First-principles data

α-aluminum hydride by r2SCAN -> mean onsite force constant of the aluminum atoms 229 N/m, mean onsite force constant of the hydrogen atoms 93 N/m
PbAlIO6 (space group P312) by r2SCAN -> specific heat at constant volume at 298 K 0.353 J g⁻¹ K⁻¹
BaPdTeO6 (space group P312) by r2SCAN -> powder SHG coefficient 7.54 pm/V, maximum second-order NLO coefficient d for co-polarized fundamental and SH waves 10.9 pm/V, Miller coefficient 0.189 pm/V
wurtz-kesterite Li2ZnSnS4 by r2SCAN -> ion-clamped dielectric constant 4.64, ionic dielectric constant ε_ion 2.73, refraction index 2.15, birefringence magnitude 0.050, electronic zero-frequency reflectivity R(0) 0.134, high-frequency polarizability α∞ 22.4 Å³ per formula unit
Mg2Ni3Ga (space group R-3m) by r2SCAN -> unscreened plasma frequency 3.8 eV, rms Fermi velocity √⟨v_F²⟩ 0.46 ×10⁶ m/s, Allen–Dynes logarithmically averaged phonon energy 20 meV, α²F(ω)/ω-weighted RMS phonon energy 23 meV, EPC constant λ × second moment of the phonon energy ⟨ω²⟩ 77 meV², λ-weighted median phonon energy 21 meV
Ba2ScGaSe5 (space group Cmc21), T = 600 K by r²SCAN+rVV10 -> phonon frequency below which 50% of the heat is carried 37 cm^-1, phonon frequency below which 90% of the heat is carried 106 cm^-1
Ba3SeS2 (space group P-3m1), mobile electrons by HSE06 with spin–orbit coupling -> Seebeck coefficient at 300 K and a carrier concentration of 1e+18 cm⁻³ -498 μV K⁻¹, Seebeck coefficient at 300 K and a carrier concentration of 1e+19 cm⁻³ -302 μV K⁻¹, Seebeck coefficient at 300 K and a carrier concentration of 1e+20 cm⁻³ -126 μV K⁻¹, Seebeck coefficient at 300 K and a carrier concentration of 1e+21 cm⁻³ -33 μV K⁻¹
Fe6Ge5 (space group C2/m) by r2SCAN -> mean onsite force constant of the iron atoms 138 N/m, mean onsite force constant of the germanium atoms 138 N/m
beta-zinc tetraborate by r2SCAN -> ion-clamped dielectric constant 3.13, ionic dielectric constant ε_ion 4.80, refraction index 1.77, birefringence magnitude 0.028, electronic zero-frequency reflectivity R(0) 0.077, high-frequency polarizability α∞ 8.98 Å³ per formula unit
MgFeP2O7 (space group P-1), T = 300 K by r²SCAN+U -> third-order force as a percentage of the second-order force for classical thermal displacements 13, percentage contribution of four-phonon processes to the scattering of heat-carrying phonons 9, percentage contribution of tunneling to thermal conductivity 8
AgInGeSe4 (space group I-4) by r²SCAN with spin–orbit coupling -> conductivity-to-relaxation-time ratio (undoped, a direction, 900 K) 0.0029 ×10¹⁸ per Ω m s, relaxation-time-normalized electrical conductivity of the undoped crystal parallel to the c axis at 900 K 0.0024 ×10¹⁸ per Ω m s
Ag2BeSnS4 (space group I-42m) by HSE06 -> ion-clamped dielectric constant 5.97, refraction index 2.44, birefringence magnitude 0.062, electronic zero-frequency reflectivity R(0) 0.176, high-frequency polarizability α∞ 25.2 Å³ per formula unit